Q: What does r²SCAN+U give for a (010) slab of Sr2NiSe3O9 (P-1) (outermost layer O, subsurface SrSe)?
A: The outer atoms move out from slab middle (O) is -0.10 Å.

Q: What does r²SCAN with HSE06 band edges give for interstitial hydrogen in breyite (CaSiO3)?
A: The transition level above valence band (+1/-1) is 4.31 eV and the transition level below conduction band (+1/-1) is 2.29 eV.

Q: What does r²SCAN+rVV10 with HSE06 band edges give for a vacant germanium site in CdCu2GeTe2Se2 (C2) (remark: further charges may be stable)?
A: The unpaired electrons (charge +2) is 0.00, the unpaired electrons (charge 0) is 0.00, the unpaired electrons (charge -2) is 2 and the unpaired electrons (charge -3) is 1.

Task: estimate the r²SCAN+rVV10 result for Sr2Ni3 intermetallic (P-3m1).
Answer: exfoliation energy 54.7 meV/Å², exfoliation energy 156 meV/atom, layer states at Fermi level 0.65 per eV per atom, layer work function 3.07 eV and layer net moment 1.09 μB per formula unit